r²SCAN+D3(BJ) predicts that hcp Mg [P63/mmc] (uniaxial [11-20] strain of -1.2%) has a density of states within about 0.2 eV of the Fermi level of 0.352 states/eV per atom, a mean Fermi velocity of 9.273 10⁵ m/s, a Drude plasma energy (mean over directions) of 7.359 eV, a resistivity times mean free path, ρλ (mean over directions) of 10.55 10⁻¹⁶ Ω m², an energy relative to the unstrained cell of 0.580 meV/atom and a uniaxial stress, positive in tension of -0.772 GPa.
PBEsol+SOC predicts that Sb2AlP2As [P-3m1] (remark: doubtful: the k-mesh, or the interpolation on it, may be too coarse) has a density of states within about 0.2 eV of the Fermi level of 0.394 states/eV per atom.
PBEsol+SOC predicts that monoclinic Ni2Mn [C2/m] (remark: not the ground state) has a density of states within about 0.2 eV of the Fermi level of 1.071 states/eV per atom, a largest spin moment on one atom of 3.291 μB and a largest orbital moment on one atom, in size of 0.044 μB.
r²SCAN+SOC predicts that tetragonal CuVTi2 [P42/mmc] has a density of states within about 0.2 eV of the Fermi level of 0.835 states/eV per atom.
r2SCAN gives orthorhombic AuNb [Pmma] (in the NbPt lattice) a density of states within about 0.2 eV of the Fermi level of 0.625 states/eV per atom, a mean Fermi velocity of 5.034 10⁵ m/s, a Drude plasma energy (mean over directions) of 5.463 eV and a resistivity times mean free path, ρλ (mean over directions) of 9.643 10⁻¹⁶ Ω m².
LDA gives orthorhombic Ni3Rh2 [Immm] ((100) in-plane biaxial strain of -0.5%) a density of states within about 0.2 eV of the Fermi level of 2.080 states/eV per atom and a largest spin moment on one atom of 0.000 μB.
optB88-vdW predicts that orthorhombic GaSc3O [Pmmm] has a density of states within about 0.2 eV of the Fermi level of 0.556 states/eV per atom.
BEEF-vdW predicts that trigonal GeSn6C [P3m1] has a density of states within about 0.2 eV of the Fermi level of 0.359 states/eV per atom.
BLYP predicts that beta-Cr2N has a density of states within about 0.2 eV of the Fermi level of 1.040 states/eV per atom.
r2SCAN gives hexagonal ZnNb2C [P63/mmc] a density of states within about 0.2 eV of the Fermi level of 0.336 states/eV per atom.
mBEEF gives tetragonal ordered SrCdSi0.5Ge0.5 [P4mm] a density of states within about 0.2 eV of the Fermi level of 0.169 states/eV per atom.
r2SCAN predicts that trigonal ordered Mo0.5W1.5Ta [P-3m1] has a density of states within about 0.2 eV of the Fermi level of 0.425 states/eV per atom, a Drude plasma energy (mean over directions) of 7.070 eV, a Drude plasma energy (in the basal plane) of 7.051 eV, a Drude plasma energy (along c) of 7.109 eV, a resistivity times mean free path, ρλ (mean over directions) of 9.128 10⁻¹⁶ Ω m² and a resistivity times mean free path, ρλ (in the basal plane) of 9.152 10⁻¹⁶ Ω m².